AgW$_{2}$ (P$\bar{3}$m1), (11$\bar{2}$0) surface, 9.3 Å film by DFT (PBE) => density of states N(E) averaged over approximately E$_{F}$ ± 0.2 eV 0.899 states/eV per atom